r²SCAN+rVV10, against HSE06's band edges gives a Cᵢ center in Ag₂HgGeTeS₃ in #8 a donor energy level below the bottom of the conduction band of 0.56 eV and an ionisation energy of the defect's deepest level with respect to the closer band edge of 0.24 eV.
r²SCAN+rVV10, against HSE06's band edges gives a Niᵢ center in MgHg₂S₃ in #44 a donor energy level below the bottom of the conduction band of 0.23 eV and an ionisation energy of the defect's deepest level with respect to the closer band edge of 0.74 eV.
a hydrogen-like model (on r²SCAN's band mass) predicts that a Gaᵢ center in Bi₂O₂S in #58 (remark: a hydrogen-like estimate) has a donor energy level below the bottom of the conduction band of 0.00 eV and an ionisation energy of the defect's deepest level with respect to the closer band edge of 0.01 eV.
a hydrogen-like model (on r²SCAN's band mass) predicts that a Hᵢ center in Cu₂HgSnSe₂S₂ in #5 (remark: a hydrogen-like estimate) has a donor energy level below the bottom of the conduction band of 0.00 eV and an ionisation energy of the defect's deepest level with respect to the closer band edge of 0.00 eV.
r²SCAN, against HSE06's band edges predicts that a Hᵢ center in zinc-blende AlP has a donor energy level below the bottom of the conduction band of 0.87 eV, an ionisation energy of the defect's deepest level with respect to the closer band edge of 0.87 eV, an acceptor ionization energy ΔE_A from the valence band edge of 1.42 eV and a ΔE_form(H_i, q = +1) at the VBM of 0.78 eV.
r²SCAN, against HSE06's band edges predicts that a Coᵢ center in NiSi₆₄ in #166 has a donor energy level below the bottom of the conduction band of 0.29 eV, an acceptor ionization energy ΔE_A from the valence band edge of 0.76 eV and an ionisation energy of the defect's deepest level with respect to the closer band edge of 0.29 eV.
r²SCAN, against HSE06's band edges gives a Cuᵢ center in α-Y₂Si₂O₇ in #2 a donor energy level below the bottom of the conduction band of 1.69 eV, an ionisation energy of the defect's deepest level with respect to the closer band edge of 2.49 eV and an acceptor ionization energy ΔE_A from the valence band edge of 4.85 eV.
r²SCAN+rVV10, against HSE06's band edges gives Ge on Te's site in Cd2TeSe in P-4m2 a donor energy level below the bottom of the conduction band of 1.14 eV, an acceptor ionization energy ΔE_A from the valence band edge of 1.00 eV, an ionisation energy of the defect's deepest level with respect to the closer band edge of 0.36 eV, a peak emission energy E_em of the defect of 0.72 eV and a classical capture barrier of 0.47 eV.
r²SCAN, against HSE06's band edges predicts that interstitial Zn in Ca2GeO4 in Pnma has a donor energy level below the bottom of the conduction band of 1.48 eV and an ionisation energy of the defect's deepest level with respect to the closer band edge of 1.48 eV.
r²SCAN, against HSE06's band edges gives a Znᵢ center in BeGeN₂ in #33 a donor energy level below the bottom of the conduction band of 1.86 eV, an acceptor ionization energy ΔE_A from the valence band edge of 3.98 eV and an ionisation energy of the defect's deepest level with respect to the closer band edge of 1.86 eV.
r²SCAN, against HSE06's band edges gives a Coᵢ center in alpha-SrSiO₃ in #15 a donor energy level below the bottom of the conduction band of 1.25 eV, an acceptor ionization energy ΔE_A from the valence band edge of 5.35 eV and an ionisation energy of the defect's deepest level with respect to the closer band edge of 2.75 eV.
r²SCAN+rVV10, against HSE06's band edges predicts that a Mgᵢ center in uzonite (As₄S₅) has a donor energy level below the bottom of the conduction band of 0.92 eV and an ionisation energy of the defect's deepest level with respect to the closer band edge of 0.99 eV.